First-principles data

We ran DFT-LDA on an isolated sheet of cadmium manganese chloride CdMnCl4 in C2/m, no. 12 (2 layers) and found that its E_vac − E_CBM is 4.68 eV.
When an isolated sheet of bismuth telluride iodide (BiTeI) in P3m1, no. 156 (1 layer) is calculated with r²SCAN+rVV10 (remark: doubtful), the E_vac − E_CBM is 3.96 eV.
When the (100) surface of tetragonal LaOCl in P4/nmm (6.2 Å film) is calculated with r2SCAN meta-GGA, the E_vac − E_CBM is 1.23 eV.
We ran HSE06@PBE on an isolated sheet of WMoSeTe3 in C2/m, no. 12 (2 layers) and found that its E_vac − E_CBM is 3.30 eV.
We ran PBEsol+D3(BJ) on the (11-20) surface plane of tin germanide SnGe in P3m1, no. 156 (6.5 Å film, hydrogen-capped) and found that its E_vac − E_CBM is 3.75 eV.
When the (010) surface of Ga3PAs2 in Imm2 (18.0 Å film) is calculated with r2SCAN meta-GGA, the E_vac − E_CBM is 3.99 eV.
We ran DFT (PBE) on a (11-20)-oriented Pb3SSe2 surface in P-3m1, no. 164 (4.3 Å film) and found that its E_vac − E_CBM is 3.17 eV.
We ran DFT-LDA on an isolated sheet of Sc2Ge2S5 in P-3m1, no. 164 (2 layers) and found that its E_vac − E_CBM is 5.33 eV.
We ran DFT (PBEsol) on the (010) surface plane of scandium indium aluminum nitride ScIn2AlN4 in Cm, no. 8 (6.8 Å film) and found that its E_vac − E_CBM is 3.61 eV.
When InAs (F-43m) is measured, the electron affinity is 4.9 eV (300 K). When the (10-10) surface of wurtzite InAs in P63mc (14.9 Å film) is calculated with DFT (PBEsol), the E_vac − E_CBM is 4.44 eV.
We ran DFT (PBE) on a (11-20)-oriented K2HCl surface in R-3m, no. 166 (4.3 Å film) and found that its E_vac − E_CBM is 0.95 eV.
We ran WC on a (11-20)-oriented Sn2GeSeTe2 surface in P3m1, no. 156 (4.3 Å film) and found that its E_vac − E_CBM is 3.75 eV.
We ran DFT (PBEsol) on a (11-20)-oriented GeSi2 surface in P-3m1, no. 164 (7.8 Å film, hydrogen-capped) and found that its E_vac − E_CBM is 3.52 eV.
We ran HSE06@PBE on a (100)-oriented Al5P3As2 surface in Imm2, no. 44 (3.9 Å film) and found that its E_vac − E_CBM is 3.48 eV.
We ran DFT (PBE) on the (11-20) surface plane of magnesium cadmium telluride MgCdTe2 in R3m, no. 160 (9.3 Å film) and found that its E_vac − E_CBM is 3.72 eV.
We ran r²SCAN+rVV10 on an isolated sheet of SnBiSbTe4 in C2/m, no. 12 (2 layers) and found that its E_vac − E_CBM is 4.29 eV.